PbMgO2 in P4/nmm, (100) surface, 9.6 Å film; PBE+D3; surface energy 0.9 J/m2
GaAuSeTe(11-20) in R3m, 4.3 Å thick film; PBEsol; surface energy 0.1 J/m2
Al4NiTi(010) in Amm2, 3.9 Å thick film; LDA (remark: doubtful: it includes the strain energy of another functional's geometry); surface energy 1.8 J/m2
MgLaAuAl in F-43m, (110) surface, 10.2 Å film; revPBE (remark: doubtful: it includes the strain energy of another functional's geometry); surface energy 0.7 J/m2